Computed values

MgPd4Zn2Ge in P4/mmm by r2SCAN => size of the Pd NMR quadrupolar coupling C<sub>Q</sub> 10.4 MHz, highest nuclear quadrupole resonance frequency of palladium 3.03 MHz, germanium electric field gradient (V<sub>zz</sub>) 1.10 ×10²¹ V/m², (V<sub>xx</sub> − V<sub>yy</sub>)/V<sub>zz</sub> at the Ge site 0.00, size of the Ge NMR quadrupolar coupling C<sub>Q</sub> 5.20 MHz, highest nuclear quadrupole resonance frequency of germanium 0.867 MHz